First-principles data

crystal, system, functional, remark, "core-level C 1s binding energy (from the vacuum level of the adsorbate-free surface, calibrated to one measured line) [eV]"
amorphous SiO2 surface at a coverage of 4.1 Si-CH3 groups per nm², "C atom (in C11H20O2; bonded to O and 2 C, and to C of the surface) of reacted 2,2,6,6-tetramethyl-3,5-heptanedione (enol) (turned into C12H23O2 (with CH3 from the slab, on Si)), adsorbed at an areal density of 0.34/nm²", HSE06 ΔSCF on r2SCAN+rVV10 geometries, "its lab check passed, but had no case like this; one small patch, and a learned potential made the glass; other products may be lower", 291.68